r2SCAN+rVV10 predicts that a surface Cu atom (bonded to 9 Cu, and to Ga of the adsorbate; level with the adsorbate-free surface's top heavy atom; one of 2 alike) beside reacted GaI3 (split into GaI (on Cu) and 2 × I (on Cu)) on bare Cu(111) (coverage 1.14 per nm²) (remark: other products may be lower) has a lower end of the Cu–Cu bond-length range of 2.46 Å, a longest Cu–Cu bond length of 2.54 Å and a Cu(surface)-Ga(adsorbate) bond distance of 2.49 Å.